Simulation summary

tetragonal Li2Nb2OsIrGa2 [P-4m2] was studied in DFT-r2SCAN, where its ε_2^inter(3 eV) equals 17 and its ε_2^inter(5 eV) equals 21.